Calculated properties

| Crystal | Space group | System | Theory | Remark | Result |
|---|---|---|---|---|---|
| gas-phase dissociative ionization e⁻ + InMe2F → InMe2 + F⁺ + 2 e⁻ | - | - | ωB97M-V//ωB97X-D3(BJ) | not checked against measurements | minimum energy thermochemically required for the reaction at 0 K 22.66 eV |
| precursor complex for the gas-phase MoOF4 + SiCl2 → MoO(SiCl2F)F3 insertion | - | singlet state | PBE0-D3(BJ)//ωB97X-D3(BJ) | not checked against measurements | H − H(separated reactants) at 298 K -32.6 kJ mol⁻¹ |
| hydroxylated α-cristobalite SiO2(101) (single silanols, 4.9 OH/nm²) | - | Si atom (in a molecule with no bond to the surface; bonded to 2 H and 2 N) of intact adsorbed SiH2(NEt2)2, adsorbed at an areal density of 0.61/nm² | r2SCAN ΔSCF on r2SCAN+rVV10 geometries | its lab check passed, but had no case like this | Si 2p3/2 XPS peak position on a binding-energy scale zeroed at the adsorbate-free surface's vacuum level and calibrated with one measured line 106.59 eV; Si 2p3/2 core-level shift with respect to the substrate line -2.06 eV; Si 2p3/2 XPS shift due to initial-state effects, measured from the substrate's own peak -1.50 eV; Si 2p3/2 final-state shift vs. the substrate line -0.56 eV |
| OH-terminated amorphous InGaZnO4 (6.9 OH nm⁻²) | - | Cl atom (in Cl3Ti; bonded to Ti, and to Ga of the surface) of the adsorbed product of the step O-H* + TiCl4 → O-TiCl3* + HCl, adsorbed at an areal density of 0.86/nm² | r2SCAN ΔSCF on r2SCAN+rVV10 geometries | its lab check passed, but had no case like this; one small patch, and a learned potential made the glass; the surface is metastable, as it has a lower form; the product may have lower forms | Cl 2p3/2 XPS peak position on a binding-energy scale zeroed at the adsorbate-free surface's vacuum level and calibrated with one measured line 204.13 eV |
| elemental ruthenium | Fm-3m | glide on (001) with slip vector 1/2[110] | PBEsol on r2SCAN geometries | not checked against measurements | unstable stacking-fault energy, relaxed only along the normal 1445 mJ/m² |
| an isolated pair of neutral Cs and Lu atoms | - | lowest electronic state found, head-on collision, by centre-of-mass energy | scalar-relativistic MP2 | not checked against measurements; less sure, as one determinant describes the pair poorly | r_min at 3 eV 2.351 angstrom |
| c-elemental silicon | - | interstitial C atom adjacent to an interstitial C atom (C_i–C_i), charge -1, spin 1/2, about Cs symmetry, nucleus: C with 3 Si at 1.77 to 1.81 Å, part of the defect, 2.66 Å from the atom with the most spin | r2SCAN on HSE06 geometries | - | N↑ − N↓ in the atom's Voronoi cell 0.008 electrons |
| gaseous HfH3(SH) | - | name: trihydrido(sulfanyl)hafnium | ωB97M-V//ωB97X-D3(BJ) | - | E(cation, rearranged minimum) − E(cation, neutral geometry) -1.68 eV; energy change of the anion on relaxation from the neutral geometry -0.29 eV |
| bare W(110) | - | reaction WCl4* → WCl3* + Cl* (further dissociation; following WCl5 → WCl4* + Cl*; the grafted W is bonded to four W of the surface), 1.13 nm² cell | r2SCAN+rVV10 | - | d(W–Cl) at the TS (bond cleaved) 2.79 angstrom; lower bound on the TS imaginary frequency 56 1/cm |
| rutile titanium(IV) oxide | - | interstitial H atom (H_i), charge 0, spin 1/2, about C1 symmetry, nucleus: Ti with 6 O at 1.97 to 2.12 Å, with the most spin | r2SCAN on HSE06 geometries | hardly checked against measurements for such a metal; much of the isotropic part may be the PAW potential's error; the orbital term is left out, and may be large; in a test radical the isotropic part was over 25% off the all-electron value | isotropic HFCC of titanium-47 11.7 MHz |
| aqueous cleavage of the B-N bond of B(OH)2-NHBH2 (a cluster model of boron nitride) by water (helped by H3PO4) | - | explicit solvation by 3 further H2O, 1 mol dm⁻³ etchant, by an associative mechanism | r2SCAN-D4/SMD//B3LYP-D4 | this method missed its lab check; the change with temperature is unreliable | log10(k_Eyring/s⁻¹) per bond at 80 °C with 1 mol/L etchant 1.5; log10(k_Eyring/s⁻¹) per bond at 160 °C with 1 mol/L etchant 1.9 |
| the aqueous cleavage of the Si-O bond of Si(CH2CH2CF3)(OH)2-OSiH3 (a cluster model of a low-k film or a silane's monolayer) by F⁻ | - | 3 further explicit waters, etchant at 1 mol/L, associative path | r2SCAN-D4/SMD//B3LYP-D4 | this method missed its lab check | Δ‡G at 25 °C (greatest increase from the reactants or any preceding local minimum) 57.5 kJ mol⁻¹; log10(k_Eyring/s⁻¹) per bond at 25 °C with 1 mol/L etchant 2.7 |
| fluorine-passivated α-Al2O3(0001) with 10.2 fluorine atoms per nm² | - | reaction Al* + 3 F* + 2 SiCl4(g) → Al vacancy + AlFCl2(g) + 2 SiFCl3(g) at a top Al atom (originally bonded to 3 F and 3 O), rebuilt surface, 1.37 nm² simulation cell | r2SCAN+rVV10 | this method missed its lab check on which materials etch; the starting site has a lower form; the surface has many rebuilt forms, and lower ones may exist | overall reaction energy per removed atom 4.08 eV |
| copper | Fm-3m | Sc on a lattice site (Sc_Cu) | LAK + defect scattering theory | - | Δρ0/c in the dilute limit 6.26 μΩ cm per at.% |
| m-HfO2 (001) slab in vacuum (P21/c, 8 cation layers) | - | each face losing 2 O per 26 Å² and gaining 2 F for every O lost | r2SCAN+rVV10 | not checked against measurements | bond length averaged over surface fluorine atoms attached to 1 cation 1.89 angstrom; average net Bader charge of F with 1 cation neighbor at the surface -0.66 e; mean bond distance from surface F to its 2 nearest-neighbor cations 2.08 angstrom; average net atomic charge (Bader) of surface fluorine with 2 cation neighbors -0.73 e; mean bond distance from surface O to its 3 nearest-neighbor cations 2.08 angstrom; average net atomic charge (Bader) of surface oxygen with 3 cation neighbors -1.30 e |
| bimolecular gas-phase exchange SiH(CH3)3 + Si2H6 → SiH2(CH3)2 + CH3SiH2SiH3 | - | - | PW6B95-D3(BJ)//ωB97X-D3(BJ) | not checked against measurements | enthalpic barrier at 298 K from infinitely separated reactants along the singlet reaction path 276.4 kJ mol⁻¹ |